DFT results

At the optB88-vdW level, Hf$_{2}$Se [P6$_{3}$/mmc] shows a lowest q = 0 optical phonon frequency ν$_{opt}$ (minus sign if imaginary) of 67.64 1/cm.